Simulation summary

With HSE06 hybrid DFT, we obtain for Mg4 O1 Te7 (space group R3, no. 146) (remark: doubtful: it includes the strain energy of another functional's geometry) a ΔH_mix relative to MgO2 (Pa-3) and MgTe2 (Pa-3) of 61.69 meV/atom.